DFT results

Mg₃ZnSe₄ in Pmn2₁ | G0W0 with spin-orbit coupling | calculated band gap 4.0 eV
NaSn(HPO4)F in Pnma | HSE | calculated band gap 4.5 eV
Be₇Sn₉As₁₆ in I4̄ | r2SCANh | calculated band gap 0.0 eV
Ba₂Lu(BO₃)₂Cl in P2₁/m | HSE06 with spin-orbit coupling | calculated band gap 5.9 eV
Lu₂UO₆ in Immm | an optimally tuned hybrid with spin-orbit coupling | calculated band gap 2.9 eV
Bi₁₅O₂₁(BO₃) in P1 | r2SCANh | calculated band gap 3.5 eV
ZnSiF₆ in R3̄ | HSE | calculated band gap 8.6 eV
PbBi₂Se₄ in R3̄m | HSE | calculated band gap 0.9 eV [lab value: band gap 0.32 eV]